Simulation summary

Within DFT (LDA), the (112̄0) facet of C40 moly disilicide (3.8 Å slab) is found to have a work function of 4.9 eV. In the lab, MoSi2 (I4/mmm) shows a work function of 4.73 eV.

Within DFT (LDA), the (001) facet of Zr₂N (P4₂/mnm, #136) (8.2 Å slab) is found to have a work function of 2.7 eV.

The (110) surface of HfCu (Pm-3m) (11.3 Å film) was studied in DFT-PBEsol, where its work function equals 4.0 eV.

The (0001) facet of hcp cobalt metal (P6₃/mmc, #194) (6.0 Å slab) was studied in DFT (LDA), where its work function equals 5.0 eV. In the lab, the (0001) surface of Co (P63/mmc) shows a work function of 5.2 eV (single crystal, (0001) face, angle-resolved photoemission).

Within DFT-PBE, the (001) facet of Hf₃C₂N (I4/mmm, #139) (6.9 Å slab) is found to have a work function of 3.3 eV.

Within DFT (r2SCAN), the (110) facet of AgAu₅ (C2/m, #12) (8.2 Å slab) is found to have a work function of 4.8 eV.

The (0001) surface of Mo3InSe3 (P63/m) (11.2 Å film) was studied in DFT-PBE, where its work function equals 4.5 eV.

Nb replacing W in a sheet of tungsten(IV) selenide (14.3% Nb substitution) was studied in DFT (LDA), where its work function equals 5.5 eV.

A (010) film of MoWNb (approximately 9 Å thick, indexed in the ordered unit cell, with Ta on the outermost Mo sites) was studied in r²SCAN+rVV10, where its work function equals 4.9 eV.

Within r²SCAN+rVV10, the (010) facet of Nb₂ZrCN₂ (Immm, #71) (9.0 Å slab) (remark: doubtful: the k-mesh, or the interpolation on it, may be too coarse) is found to have a work function of 2.8 eV.

Within DFT-PBEsol, the (112̄0) facet of TaGe₂Sb (R3m, #160) (5.5 Å slab) is found to have a work function of 4.4 eV.

A sheet of Ni₃FeI₄Br₄ was studied in DFT (LDA) (remark: doubtful), where its work function equals 5.2 eV.

The (010) surface of WMo (Pmm2) (20.0 Å film) was studied in DFT (r2SCAN), where its work function equals 4.7 eV.

Within DFT-PBEsol, a (111) film of Pt₃Mn (approximately 9 Å thick, with Mo on the outermost Mn sites) is found to have a work function of 5.5 eV.

A sheet of 1T-titanium(IV) selenide (4-layer-thick film) was studied in DFT (LDA), where its work function equals 5.6 eV.

Within DFT-PBE, the (112̄0) facet of MoTaCN (P3m1, #156) (8.8 Å slab) is found to have a work function of 3.9 eV.

Within SCAN, the (101̄0) facet of anti-CdI2-type ditantalum carbide (13.4 Å slab) is found to have a work function of 3.7 eV.

Within DFT-PBEsol, the (010) facet of WTa₂CN₂ (Amm2, #38) (13.2 Å slab) is found to have a work function of 4.3 eV.

Within DFT-PBEsol, the (112̄0) facet of Si₃CGe₂ (P3m1, #156) (9.1 Å slab) is found to have a work function of 4.5 eV.

Within DFT-PBE, P replacing Te (next to 3 Ge and 3 Sb) in a sheet of GeSb₂SeTe₃ (sublattice concentration 1/12) (remark: doubtful) is found to have a work function of 4.7 eV.

The (110) facet of HgBa (Pm3̄m, #221) (8.7 Å slab) was studied in DFT-PBEsol, where its work function equals 2.6 eV.

Within DFT-PBEsol, the (100) surface of T′-La2CuO4 (I4/mmm) (5.9 Å film) is found to have a work function of 4.3 eV.

Within DFT (r2SCAN), the (100) facet of Ti₂Ag₂SiGe (Pmn2₁, #31) (7.6 Å slab) is found to have a work function of 4.3 eV.

Within DFT (r2SCAN), a sheet of Cr₂SbBr₂I (Pmm2, #25) (layer count 1) (remark: doubtful) is found to have a work function of 5.5 eV.